Crystal & Symmetry & Case & Theory & Result & experimental value \\
\hline
Y2SnTe4 & C2/m & (001) surface, 13.5 Å film & HSE & calculated Eg (direct) 1.407 eV & - \\
MgZn2S2Te & Imm2 & (100) surface, 8.0 Å film & r2SCAN+D4 & calculated Eg (direct) 2.253 eV & - \\
Re1 S1 Te1 & P-1 & 2D slab, 3-layer slab & HSE06+D3 & calculated Eg (direct) 1.556 eV & - \\
zircon-type LuVO4 & I41/amd & (100) slab, t_film = 10.5 Å & HSE & calculated Eg (direct) 4.575 eV & bulk LuVO4 (I41/amd): band gap 3.8 eV (single crystal) \\
Al3 As5 Ga1 In1 & Cm & - & GGA-PBEsol & calculated Eg (direct) 1.036 eV & - \\
Br2 Cl4 Rb2 Ti1 & I4/mmm & (101) slab, t_film = 11.7 Å & HSE & calculated Eg (direct) 3.232 eV & - \\
Cd3 Hg2 Te5 & Imm2 & (100) slab, t_film = 4.6 Å & GGA-PBEsol & calculated Eg (direct) 1.673 eV & - \\
Hg3 S1 Te2 & Cmc21 & (010) slab, t_film = 7.7 Å & HISS & calculated Eg (direct) 1.667 eV & - \\
RbHgBr3 & C2/m & (110) surface, 8.3 Å film & HSE & calculated Eg (direct) 3.796 eV & - \\
Hg1 S2 Se1 Zn2 & P3m1 & (11-20) slab, t_film = 6.0 Å & GGA-PBEsol & calculated Eg (direct) 1.593 eV & - \\
Al1 As1 & - & (110) slab, t_film = 12.1 Å & r²SCAN & calculated Eg (direct) 1.951 eV & bulk Al1 As1 (zincblende, F-43m): smallest direct gap 3.03 eV (300 K, excitonic gap, photoluminescence) \\
Be1 Ge1 Te4 Tl2 & I-42m & - & HSEsol & calculated Eg (direct) 0.865 eV; directionally averaged hole effective mass (harmonic mean) 0.497 m_0 & - \\